Simulation summary

Hg3PbTe4 in Pm-3m / MS2 / heat of formation: -0.11 eV per atom
tetragonal SrIr2Si2 in I4/mmm / GGA-PBEsol / heat of formation: -0.90 eV per atom
YZn2Ge2 in Cmcm / r2SCAN+SOC / heat of formation: -0.41 eV per atom
HfZr2S3Se3 in Cm / PET-OMat-S+D3(BJ) (machine-learned potential) / heat of formation: -1.51 eV per atom
CoPtSi in F-43m / r²SCAN (remark: doubtful: it includes the strain energy of another functional's geometry) / heat of formation: -0.51 eV per atom
cubic Mn2ZnGa in Fm-3m / DFT-LDA (remark: doubtful: it includes the strain energy of another functional's geometry) / heat of formation: 0.22 eV per atom
monoclinic Pb6SSe5 in C2/m / GGA-PBEsol / heat of formation: -0.53 eV per atom
TaNb2Mo3Co15Pt3 in P1 / r²SCAN (remark: doubtful) / heat of formation: -0.08 eV per atom
orthorhombic HfSe2 in Pca2_1 / r²SCAN / heat of formation: -1.36 eV per atom
monoclinic NbP2 in C2/m / GGA-PBEsol / heat of formation: -0.80 eV per atom
monoclinic Zr4Pt4SnGeSi2 in Pm / r²SCAN / heat of formation: -1.13 eV per atom
VFeGa in I4mm / MACE-MPA-0 (machine-learned potential) / heat of formation: -0.22 eV per atom
NaLiPb2S3 in Cm / r²SCAN / heat of formation: -0.96 eV per atom
monoclinic Ag4Cu3Ni2 in C2/m / GGA-PBEsol / heat of formation: 0.10 eV per atom
tetragonal NbNi2Si2 in I4/mmm / PET-OMat-S (machine-learned potential) / heat of formation: -0.59 eV per atom
rhombohedral Ca4PdAu2Ag in R-3m / HSE (remark: doubtful: it includes the strain energy of another functional's geometry) / heat of formation: -0.61 eV per atom
Ag9Cu in P4/mmm / DFT-LDA (remark: doubtful: it includes the strain energy of another functional's geometry) / heat of formation: 0.04 eV per atom
orthorhombic ordered Mg2.5Cd0.5Ga in Amm2 / GGA-PBEsol / heat of formation: -0.10 eV per atom
rhombohedral BSe in R3m / r2SCAN+D3(BJ) / heat of formation: -0.21 eV per atom
Cr4Ru in I4/m / OFR2 / heat of formation: 0.10 eV per atom
tetragonal IrSn4 in P4/nbm / LAK / heat of formation: -0.03 eV per atom
monoclinic Rb2In2As2O in C2/m / BEEF-vdW (remark: doubtful: it includes the strain energy of another functional's geometry) / heat of formation: -0.75 eV per atom
tetragonal CaCu2Al2 in P4/nmm / PET-OMAD-S (machine-learned potential) / heat of formation: -0.26 eV per atom
tetragonal BaCuSe2 in P4/nmm / r²SCAN / heat of formation: -1.31 eV per atom
hexagonal Ta4AuC3 in P6_3/mmc / optB88-vdW (remark: doubtful: it includes the strain energy of another functional's geometry) / heat of formation: -0.63 eV per atom
tetragonal Pt2NiAg in P4/mmm / MACE-MPA-0 (machine-learned potential) / heat of formation: -0.02 eV per atom
orthorhombic Mn2VCr3W2O16 in Imm2 / GGA-PBEsol (remark: not the ground state) / heat of formation: -2.06 eV per atom
monoclinic TlCuTiTe3 in P2_1/m / r2SCAN+SOC (remark: doubtful: it includes the strain energy of another functional's geometry) / heat of formation: -0.53 eV per atom
orthorhombic Pd5Zn2Si in Pbam / HSE (remark: doubtful: it includes the strain energy of another functional's geometry) / heat of formation: -0.76 eV per atom
tetragonal Hf4SiP in P4/mcc / HSE (remark: doubtful: it includes the strain energy of another functional's geometry) / heat of formation: -0.95 eV per atom
trigonal Na9TaV2Te12 in P3m1 / r2SCAN+D3(BJ)-ATM / heat of formation: -0.73 eV per atom
tetragonal RbAlO2 in I-42d / WC (remark: doubtful: it includes the strain energy of another functional's geometry) / heat of formation: -2.65 eV per atom